{"compound": "MoZn5", "space_group": "Cmmm", "method": "r²SCAN", "resistivity–mean free path product along the worst axis [×10⁻¹⁶ Ω m²]": 22.1}
{"compound": "Er3O2F5", "space_group": "Pnma", "method": "HSE06", "remark": "4f levels left out", "calculated direct band gap [eV]": 7.49}